- β-Nb2C (P-31m): r2SCAN elongation of the Wulff shape 1.03, flatness of the Wulff construction 1, Wulff area fraction of the main facet family 40 %, ⟨γ⟩_Wulff 2.85 J/m^2, energy of formation for a particle 5 nanometres in size -0.257 eV/atom, sphericity Ψ of the equilibrium particle shape 0.95
- Ni2Th7O12 (No. 65): r2SCAN density 9.96 g cm⁻³, decomposition energy (negative if stable) 73 meV per atom, cohesive energy (E_coh) 7.63 eV/atom, density of states at the Fermi energy 0.14 per eV per atom
- Cu2CdSiS4 (C2/m), (10-1) surface: r²SCAN+rVV10 γ_surf 0.16 J/m^2
- ordered YGe0.5Si0.5 (No. 11), (21-1)-oriented surface: r2SCAN electron work function 3.65 eV
- Ca3CdZnAs2Se2 (R3m): DD-RSH-CAM with spin-orbit coupling calculated smallest vertical gap relative to the band gap Eg, both from DD-RSH-CAM 0.00 eV
- Ni21Cd5In9Sb7 (No. 174): r2SCAN (remark: the magnetic order is undecided) net magnetization 0.04 μB/atom
- Co5(TeO6)(TeO3)2 (P3): r²SCAN+U+rVV10 average volume per atom 12.7 Å3/atom
- Ca2Zr5N8 (No. 12), (10-1)-oriented surface: r2SCAN γ_surf 1.12 J/m^2
- rocksalt lanthanum monoxide (No. 225): r2SCAN shear elastic modulus 66 GPa, E 170 GPa
- YNiPt2 (No. 194): r2SCAN average volume per atom 18.1 Å3/atom
- CsSiF5 (C2): HSE06 calculated Eg^dir 7.98 eV
- ScNbFeAl3 (No. 166), (0001)-oriented surface: r2SCAN γ_surf 1.92 J/m^2
- Y2NiB10 (No. 55): r2SCAN formation energy -0.57 eV/atom
- CaNi4O8 (R-3m), (01-18) surface: r²SCAN+U+rVV10 γ_surf 0.99 J/m^2
- GdSnI8O23Cl (No. 1): rev-vdW-DF2 average volume per atom 16.6 Å3/atom
- Ni2PtGa (No. 63): r2SCAN average volume per atom 12.5 Å3/atom
- AgTaO3 (R-3c): r²SCAN+U density 9.23 g cm⁻³, decomposition energy (negative if stable) -1 meV per atom [lab value: AgTaO3 (perovskite type): density 9.244 g/cm³ (X-ray cell volume)]
- HfTaB4 (No. 71): r2SCAN density 11.79 g cm⁻³, decomposition energy (negative if stable) 23 meV per atom, cohesive energy (E_coh) 7.40 eV/atom, density of states at the Fermi energy 0.21 per eV per atom
- C2O5F2 (P41212): r²SCAN+rVV10 density 2.23 g cm⁻³, decomposition energy (negative if stable) 286 meV per atom, cohesive energy (E_coh) 4.48 eV/atom
- Cs8(SH)4(SeH)3F (No. 6), (111)-oriented surface: r²SCAN+rVV10 γ_surf 0.23 J/m^2
- MoZn3In8Sn4Sb15Se (No. 8): r²SCAN+rVV10 bulk modulus K 45 GPa
- Hf32O15N32 (P1), (1-11) surface: r2SCAN γ_surf 1.49 J/m^2
- YRu2 (No. 194), (10-13)-oriented surface: r2SCAN γ_surf 2.01 J/m^2
- Th2Ni11Zn6 (No. 166): r2SCAN calculated VBM–CBM gap 0.00 eV